First-principles data

1. an antiparallel bilayer of ZrSe2 sliding from AbC AcB to AbC BaC stacking, sites lettered from the bottom, anions in capitals: HSE06-D3(BJ) on r2SCAN+rVV10 geometries (remark: not checked against measurements) change in the electrostatic potential discontinuity, top-side minus bottom-side vacuum -110.8 mV, 2D ferroelectric polarization (half the magnitude of the out-of-plane dipole change per area on switching) 0.490 pC/m
2. gas-phase reaction Si(CH3)3(OC(CF3)(CHC(CF3)(O))) → Si(CH3)2(OC(CF3)(CHC(CF3)(O))) + CH3: r2SCAN-D4//PBE0-D3(BJ) molar enthalpy of reaction at 298 K 120.3 kJ mol⁻¹
3. a regular Al-O bond near the interface of amorphous Al2O3 on amorphous InGaZnO4, 0.8 Å into the amorphous Al2O3 from interface 2, total charge 0, reaction: Al-O + H2 → Al-H + H-O: HSE06 + transition-state theory with a kT/h prefactor (remark: one path at one site in one model; not checked against measurements) log10 of the ZPE-corrected forward rate constant in s⁻¹ at 125 °C 5.6, log10 of the ZPE-corrected forward rate constant in s⁻¹ at 400 °C 8.8
4. sulfur adatom on a clean iridium (111) surface, 0.98 adsorbates per nm²: r2SCAN+rVV10 energy cost of deforming the surface to its adsorbed geometry 0.18 eV, ΔE_int of the deformed adsorbate and slab -5.83 eV, E_c^nl contribution to E_ads -0.22 eV, adsorption ΔZPE 0.06 eV, maximum harmonic frequency of the adsorbate 391 cm⁻¹